Computed values

Sn3Si4Ge7 in R3m, +0.5% biaxial strain in the (0001) plane | GGA-PBE | atomic volume 25.4 Å³ per atom
NbMo3S8 in Imm2, -2.4% uniaxial strain along [100] | GFN1-xTB (tight binding) | atomic volume 17.0 Å³ per atom
HfMoO5 in Pmn2_1, at 2 GPa | GGA-PBEsol | atomic volume 13.9 Å³ per atom
Er2TbCo13C2 in P6/mmm | GGA-PBE | atomic volume 12.5 Å³ per atom